Computed values

Within r2SCAN, Y2IrSe in R-3m is found to have a field gradient Vzz (Ir) of 3.83 ×10²¹ V/m², a field gradient's asymmetry (Ir) of 0.00, a quadrupole coupling size (Ir) of 75.5 MHz and a highest NQR line (Ir) of 37.7 MHz. Mg3Pt4Sn in I4/mmm was studied in r2SCAN, where its field gradient Vzz (Pt) equals 12.4 ×10²¹ V/m² and its field gradient's asymmetry (Pt) equals 0.46. La7Pt2In2 in Imm2 was studied in r2SCAN, where its field gradient Vzz (Pt) equals 29.2 ×10²¹ V/m² and its field gradient's asymmetry (Pt) equals 0.65. LaAlIrO6 in P-31c was studied in r2SCAN, where its field gradient Vzz (Ir) equals 4.80 ×10²¹ V/m², its field gradient's asymmetry (Ir) equals 0.21, its quadrupole coupling size (Ir) equals 94.7 MHz and its highest NQR line (Ir) equals 47.7 MHz. Within r²SCAN+U, CsFeOsO6 in P312 is found to have a field gradient Vzz (Os) of -12.6 ×10²¹ V/m², a field gradient's asymmetry (Os) of 0.00, a quadrupole coupling size (Os) of 262 MHz and a highest NQR line (Os) of 131 MHz. Sr2Pt6BSb in R-3m was studied in r2SCAN, where its field gradient Vzz (B) equals -0.03 ×10²¹ V/m². Within r²SCAN+rVV10, Ba4IrBr4 in C2/m is found to have a field gradient Vzz (Ir) of 25.4 ×10²¹ V/m², a field gradient's asymmetry (Ir) of 0.21, a quadrupole coupling size (Ir) of 501 MHz and a highest NQR line (Ir) of 252 MHz. Within r2SCAN, Y3IrAl3Ge2 in P-62m is found to have a field gradient Vzz (Ir) of 0.85 ×10²¹ V/m², a field gradient's asymmetry (Ir) of 0.00, a quadrupole coupling size (Ir) of 16.8 MHz and a highest NQR line (Ir) of 8.40 MHz. Within r2SCAN, Ba3Au2 in R-3 is found to have a field gradient Vzz (Au) of -8.25 ×10²¹ V/m², a field gradient's asymmetry (Au) of 0.38, a quadrupole coupling size (Au) of 109 MHz and a highest NQR line (Au) of 55.9 MHz. Within r2SCAN, Sr5RhAu2 in C2/c is found to have a field gradient Vzz (Au) of -7.82 ×10²¹ V/m², a field gradient's asymmetry (Au) of 0.60, a quadrupole coupling size (Au) of 103 MHz and a highest NQR line (Au) of 54.8 MHz. Within r2SCAN, Au2In3 in P6_3/mmc is found to have a field gradient Vzz (Au) of -12.5 ×10²¹ V/m², a field gradient's asymmetry (Au) of 0.00, a quadrupole coupling size (Au) of 166 MHz and a highest NQR line (Au) of 82.8 MHz. LaPt4Bi in F-43m was studied in r2SCAN, where its field gradient Vzz (Pt) equals -27.8 ×10²¹ V/m² and its field gradient's asymmetry (Pt) equals 0.00. Within r2SCAN, CoPd2Pt in P4/mmm is found to have a field gradient Vzz (Pt) of 0.25 ×10²¹ V/m² and a field gradient's asymmetry (Pt) of 0.00. Cu3Au-type HfPt3 was studied in r2SCAN, where its field gradient Vzz (Pt) equals -9.77 ×10²¹ V/m² and its field gradient's asymmetry (Pt) equals 0.00. CsNiIrBr6 in P312 was studied in r²SCAN+U+rVV10, where its field gradient Vzz (Ir) equals 2.11 ×10²¹ V/m², its field gradient's asymmetry (Ir) equals 0.00, its quadrupole coupling size (Ir) equals 41.6 MHz and its highest NQR line (Ir) equals 20.8 MHz. YPd5Au2 in Pbam was studied in r2SCAN, where its field gradient Vzz (Au) equals -8.55 ×10²¹ V/m², its field gradient's asymmetry (Au) equals 0.36, its quadrupole coupling size (Au) equals 113 MHz and its highest NQR line (Au) equals 57.8 MHz. Within r2SCAN, VCo4Pt in P6/mmm is found to have a field gradient Vzz (Pt) of 13.0 ×10²¹ V/m² and a field gradient's asymmetry (Pt) of 0.00. Ir2Pt in Immm was studied in r2SCAN, where its field gradient Vzz (Ir) equals -2.60 ×10²¹ V/m², its field gradient's asymmetry (Ir) equals 0.03, its quadrupole coupling size (Ir) equals 51.3 MHz, its highest NQR line (Ir) equals 25.6 MHz, its field gradient Vzz (Pt) equals 1.75 ×10²¹ V/m² and its field gradient's asymmetry (Pt) equals 0.08. Within r2SCAN, La7Rh4Pt in Cm is found to have a field gradient Vzz (Pt) of -8.09 ×10²¹ V/m² and a field gradient's asymmetry (Pt) of 0.53. Sc2AgAu in P4/mmm was studied in r2SCAN, where its field gradient Vzz (Au) equals -5.60 ×10²¹ V/m², its field gradient's asymmetry (Au) equals 0.00 and its quadrupole coupling size (Au) equals 74.0 MHz. Within r2SCAN, NbIr2Cu in I4/mmm is found to have a field gradient Vzz (Ir) of 14.6 ×10²¹ V/m² and a field gradient's asymmetry (Ir) of 0.00. Within r2SCAN, Tm5Ir4Ge10 in P4/mbm is found to have a field gradient Vzz (Ir) of -9.53 ×10²¹ V/m², a field gradient's asymmetry (Ir) of 0.71, a quadrupole coupling size (Ir) of 188 MHz and a highest NQR line (Ir) of 102 MHz. Ba2PdIrO6 in I4/m was studied in r2SCAN, where its field gradient Vzz (Ir) equals -19.2 ×10²¹ V/m² and its field gradient's asymmetry (Ir) equals 0.01. Within r2SCAN, LaSc2Ir2 in I4/mmm is found to have a field gradient Vzz (Ir) of -26.6 ×10²¹ V/m², a field gradient's asymmetry (Ir) of 0.00, a quadrupole coupling size (Ir) of 526 MHz and a highest NQR line (Ir) of 263 MHz. Within r2SCAN, RbHg(HF2)F4 in P-1 is found to have a field gradient Vzz (Hg) of -13.3 ×10²¹ V/m² and a field gradient's asymmetry (Hg) of 0.27. Within r2SCAN, Ti3Mo2Pt in P4/mmm is found to have a field gradient Vzz (Pt) of -26.1 ×10²¹ V/m² and a field gradient's asymmetry (Pt) of 0.00. Ag3IrO4 in P4_122 was studied in r2SCAN, where its field gradient Vzz (Ir) equals 10.6 ×10²¹ V/m², its field gradient's asymmetry (Ir) equals 0.82, its quadrupole coupling size (Ir) equals 209 MHz and its highest NQR line (Ir) equals 116 MHz. ZrRhIrSn in I-4m2 was studied in r2SCAN, where its field gradient Vzz (Ir) equals -9.28 ×10²¹ V/m², its field gradient's asymmetry (Ir) equals 0.00, its quadrupole coupling size (Ir) equals 183 MHz and its highest NQR line (Ir) equals 91.5 MHz. Ti3Ir2Au in P4/mmm was studied in r2SCAN, where its field gradient Vzz (Ir) equals 4.92 ×10²¹ V/m², its field gradient's asymmetry (Ir) equals 0.00, its quadrupole coupling size (Ir) equals 97.2 MHz, its highest NQR line (Ir) equals 48.6 MHz, its field gradient Vzz (Au) equals -3.63 ×10²¹ V/m² and its field gradient's asymmetry (Au) equals 0.00. Within r²SCAN+rVV10, K2Tl2HgBr6 in C2/m is found to have a field gradient Vzz (Hg) of 3.76 ×10²¹ V/m², a field gradient's asymmetry (Hg) of 0.55, a quadrupole coupling size (Hg) of 35.2 MHz and a highest NQR line (Hg) of 18.5 MHz. Sr2Ag3AuGa4 in P-4m2 was studied in r2SCAN, where its field gradient Vzz (Au) equals 5.92 ×10²¹ V/m² and its field gradient's asymmetry (Au) equals 0.00. SrMgAgAu2 in I-4m2 was studied in r2SCAN, where its field gradient Vzz (Au) equals -24.6 ×10²¹ V/m², its field gradient's asymmetry (Au) equals 0.35, its quadrupole coupling size (Au) equals 325 MHz and its highest NQR line (Au) equals 166 MHz.